First-principles data

We ran HISS on O interstitial close to the Si(110)/SiO$_2$ interface (located 5.7 Å from interface 2 within a-SiO$_2$, at q = 0 bonded to 1 H + 1 O, at q = -2 bonded to 1 H + 1 Si) (remark: one site in one model; the defect moves or rebonds away from this site; not converged with the cell's size; the same calculation in HSE06 missed its lab check) and found that its trap energy E$_T$ − E$_V$ for the 0/-2 transition, referenced to the Si valence band is 0.94 eV.